DFT results

Formula  Space group  System  Method  Remark  Result
Ni  Fm-3m  open step along [11-2] on the (111) surface, unreconstructed, one layer high, from the vicinal (465) surface with terraces 12.2 Å wide  r2SCAN+rVV10 on rescaled PBEsol geometries  this method missed its lab check  E_step per period along the step 887 meV; ledge energy per unit length 208.7 meV/Å
NbAl3  I4/mmm  P at a vacancy trap on the Nb sublattice  r2SCAN+rVV10 on rescaled r2SCAN geometries  not checked against measurements  common logarithm of the vacancy content per matrix atom that puts half of the P in P–vacancy complexes at 100 °C -51.5; common logarithm of the vacancy content per matrix atom that puts half of the P in P–vacancy complexes at 400 °C -28.7; common logarithm of the vacancy content per matrix atom that puts half of the P in P–vacancy complexes at 800 °C -18.1
Ge(110), with one H on each top Ge atom  -  etch step (*Ge)(*GeH)GeF2 + H2O(g) → (*Ge)GeF2(OH) + *GeH2 (H2O breaking the Ge-Ge chain bond; once the site has reacted with 1 HF), 1.36 nm² cell  rev-vdW-DF2//r2SCAN+rVV10  r2SCAN+rVV10 missed its lab check on barriers  reaction barrier measured from the adsorbed initial state 1.44 eV; relative TS energy (separated reactants = 0) 1.16 eV; backward activation energy E_a,b 0.73 eV
Mo2C  Pbcn  Cd diffusing by the vacancy mechanism, replacing molybdenum, paired with a molybdenum vacancy, with a < c < b  PBEsol on r2SCAN geometries  not checked against measurements  E_b(solute–vacancy), with E_b > 0 for attraction 0.61 eV
lone V ad-atom directly on RuAl(110), with no layer in between  -  -  r2SCAN+rVV10  this method missed its lab check on barriers; the program warned about an electronic state; functionals disagree on its spin; the slab's magnetism may be an artefact  lowest hopping diffusion barrier 0.997 eV; adatom migration barrier for hopping in the second most favourable direction 0.997 eV
GaN  -  Be–F defect pair (BeGa–FN), charge +1, atom: N with 1 Be at 1.70 Å and 3 Ga at 1.95 to 1.97 Å, 1.7 Å from the defect  PBEsol ΔSCF on r2SCAN geometries  such values missed their lab check  binding-energy shift of the N 1s photoemission peak from its position in the defect-free material 0.10 eV
the reaction CH2CHCH2* → CH2CHCH* + H* on Ni-terminated δ-Ni2Si(100) (axes b < a < c) precovered with 5.7 SiCl per nm²  -  1.05 nm² cell  RPBE//rev-vdW-DF2  the layer rearranges into a higher form than its reference, and a lower one may exist  forward activation barrier from the adsorbed reactant 1.42 eV; reverse reaction barrier with respect to separately adsorbed products 0.80 eV; coverage-induced shift of the transition-state energy from its clean-surface value, both relative to the gas phase 1.01 eV
InGaZnO4  P2/m  F–F defect pair (F_O–F_i), ordered cations, at the O site with nearest neighbours 2 Ga + 2 Zn (d_avg = 1.99 Å), spin moment 1 μB in the +1 charge state and 0 μB in the 0 charge state  HSE06  -  ΔQ in the one-dimensional configuration coordinate diagram (+1/0) 3.96 amu^½ Å; largest atom displacement on changing charge state, +1/0 0.40 Å
reaction Mo(N(CH3)2)2* → Mo(N(CH3)2)* + N(CH3)2* on Mo/Si-terminated tetragonal MoSi2(110)  -  -  r2SCAN+rVV10//rev-vdW-DF2  this method puts whole depositions too far uphill  energy of reaction with all species adsorbed separately 1.07 eV
diamond cubic Si  Fd-3m  Cd on Si's site, net spin 2 μB at charge 0 and 1 μB at charge -1  HSE06  the spin is unsure; such values missed their lab check  emission FWHM at 0 K for hole capture in charge state -1 0.10 eV
GaAlAs2:S (P-4m2, [S] = 6.8×10²⁰ cm⁻³, 3.12% of As sites)  -  periodically doped ordered alloy, neutral impurities, r2SCAN cell parameters from before doping, excluding SOC  HSE06 on r2SCAN geometries  not checked against measurements  doped-to-undoped band velocity ratio at the Fermi surface, corrected for supercell band folding 0.99; Bloch spectral weight of the unfolded band at the Fermi level E_F 90 %; fraction of the band's weight on sulfur at the Fermi surface 3.4 %; band weight on replaced host atom (undoped, at FS) 1.1 %
H interstitial near the HfO2/GaN(0001) interface  -  0.1 Å into GaN from interface 2, N face (000-1) of GaN against HfO2, bonded to 1 N at charge +1 and to 3 Hf at charge -1  TASK  one site in one model; shallow levels aren't counted; includes a wider rearrangement of the stack  lowest-energy charge state with the Fermi level at the GaN valence band edge 1 e; charge state with the lowest formation energy for E_F at the CBM of GaN -1 e
polar Pca2₁ phase of Hf0.5Zr0.5O2 with 6.25 cat.% La and 3.12 cat.% W  -  fully relaxed, single Zr15Hf14La2WO64 SQS  r2SCAN+rVV10  -  mean Bader net atomic charge on lanthanum 2.15 e; mean Bader net atomic charge on hafnium 2.73 e; mean Bader net atomic charge on zirconium 2.69 e; mean Bader net atomic charge on tungsten 3.13 e; mean Bader net atomic charge on oxygen -1.34 e
aqueous Si(OSiH3)F2-OSiH3 + OH⁻ reaction (Si–O cleavage, SiO2 cluster model)  -  4 extra explicit H2O, [etchant] = 1 M, associative pathway  ωB97M-V/C-PCM//B3LYP-D4  this method missed its lab check  complexation free energy at 25 °C (reactant complex minus separated reactants) 32.9 kJ mol⁻¹; Gibbs energy of activation for TS1 measured from the separated reactants (Si-O formation and H transfer, 25 °C) 35.4 kJ mol⁻¹; ΔG(INT) vs. separated reactants (adduct, 25 °C) -53.4 kJ mol⁻¹; ΔG of TS2 vs. separated reactants (Si–O cleavage, 25 °C) 12.1 kJ mol⁻¹; relative Gibbs energy of the post-reaction complex (25 °C, separated reactants as zero) -41.7 kJ mol⁻¹
SiH3SiH2/CoSi(100) (Co/Si termination, acac precoverage 2.6 × 10¹⁴ cm⁻²)  -  1.56 nm² cell, acac: acetylacetonate  RPBE//rev-vdW-DF2  the same calculation in rev-vdW-DF2 missed its lab check on clean surfaces; the clean surface's cell may differ in width  shift in adsorption energy vs. the clean surface (positive if weaker) 1.43 eV
reaction of WO(NH2)F3 with NH3 to form WO(NH2)2F2 and HF in the gas phase  -  -  ωB97M-V//ωB97X-D3(BJ)  this method missed its lab check on transition metals' reaction enthalpies  ΔH_rxn at 298 K 41.9 kJ mol⁻¹; Gibbs free energy change for the reaction at 100 °C and 1 bar 47.1 kJ mol⁻¹; Gibbs free energy change for the reaction at 200 °C and 1 bar 48.3 kJ mol⁻¹; Gibbs free energy change for the reaction at 300 °C and 1 bar 49.3 kJ mol⁻¹; Gibbs free energy change for the reaction at 400 °C and 1 bar 50.2 kJ mol⁻¹